First-principles data

Si, substitutional Sn impurity adjacent to a substitutional In impurity (Sn(Si)–In(Si)), charge 0, spin 1/2, about C3v symmetry, nucleus: Si with 4 Si at 2.34 to 2.36 Å, 6.14 Å from the atom with the most spin, mean of 3 alike by r2SCAN on HSE06 geometries → spin density integrated over the atom's Voronoi cell 0.026 electrons